Computed values

Calculations on lithium titanium vanadium oxide (Li3TiV4O8) (No. 12) with r²SCAN+U shifted to the HSE06 gap yield a refractive index at 589 nm (along b) of 2.07, a refractive index at 589 nm (at 54° from a) of 2.51 and a refractive index at 589 nm (at 19° from c) of 3.08.
With r²SCAN+rVV10, we obtain for C14H18Cl2N2O2Pd (No. 14) a formation energy of -0.23 eV per atom.
With HSE06, we obtain for iron scandium plutonium oxide (FeSc2PuO8) (No. 65) a sizes of the largest moments within atomic spheres (Fe) of 3.98 μB, a sizes of the largest moments within atomic spheres (Pu) of 1.34 μB and a sizes of the largest moments within atomic spheres (O) of 0.11 μB.
Calculations on C8H12Br2N5ORe (No. 2) with r²SCAN+rVV10 yield an energy above hull of 292 meV/atom, a cohesive energy of 4.52 eV/atom, a density of 2.56 g/cm³ and a formation energy with spin-orbit coupling of -0.119 eV/atom.